Simulation summary

According to r2SCAN+rVV10, aluminum telluride in Cc has a shear modulus of elasticity of 19 GPa and a Young's modulus of elasticity of 47 GPa.